Computed values

Task: estimate the PBE0-D3(BJ)/SMD//B3LYP-D4 with no outer waters result for the aqueous equilibrium [Cu(C3H4N2)2]⁺ + C3H4N2 ⇌ [Cu(C3H4N2)3]⁺ (ligand, in any protonation state: imidazole) (remark: the same calculation in ωB97M-V/SMD missed its lab check; the method's mean absolute error on like measurements is 10.0 log units).
Answer: base-10 logarithm of the binding constant K at 25 °C -1.6

Q: What does r2SCAN on HSE06 geometries give for the O-N pair (O_N–N_O) in sinoite (disilicon dinitride oxide) (charge -1, spin 1/2, about C1 symmetry, nucleus: Si with 1 O at 1.61 Å and 2 N at 1.75 Å, with the most spin) (remark: this charge is never the stable one)?
A: The spin density integrated over the atom's Voronoi cell is 0.620 electrons.